{"formula": "PtAl2", "sg": "Fm-3m", "case": "fluorite-type structure, in hydrostatic tension", "xc": "RPBE", "remark": "not checked against measurements; in r2SCAN an instability sets in before the peak", "ideal strength under isotropic triaxial tension (first maximum of the Cauchy stress) [GPa]": 18.6, "mean linear strain ε_eng at σ_peak [%]": 14}